Calculated properties

- Hf2CoPdGe2 [P3m1]: GGA-PBEsol lowest optical phonon at the zone centre (negative if imaginary) 103.8 cm⁻¹, resistivity from phonons at 300 K (in the basal plane) 53.02 μΩ cm, resistivity from phonons at 300 K (along c) 231.3 μΩ cm, electron-phonon coupling constant λ 0.409, electrons' mean free path at 300 K 3.853 nm
- Ti<sub>2</sub>Ni<sub>3</sub> [#12]: GGA-PBEsol mean distance from Ni to its 12 nearest neighbours 2.588 Å
- Hf2CdN [Cmcm]: HSE energy of formation -0.95 eV/atom
- Mn<sub>2</sub>FeIn [#216]: r²SCAN (remark: not the ground state) density of states within about 0.2 eV of the Fermi level 1.000 states/eV per atom, mean Fermi velocity 3.018 10⁵ m/s, spin polarisation near the Fermi level -67.25 %, largest spin moment on one atom 3.868 μB
- InPbTe [#166]: HSE calculated band gap 0.00 eV
- LiSrSb [#194]: r²SCAN mean electron mass 0.38 m_e
- Zr<sub>3</sub>GeO<sub>8</sub> [#215]: MACE-MPA-0 (machine-learned potential) (remark: without LO-TO splitting) top optical phonon 712 cm-1
- WGe<sub>2</sub> [#139], +2% biaxial strain in the (001) plane: r²SCAN density of states within about 0.2 eV of the Fermi level 0.186 states/eV per atom, mean Fermi velocity 4.369 10⁵ m/s, energy relative to the unstrained cell 15.27 meV/atom, mean in-plane stress, positive in tension 7.887 GPa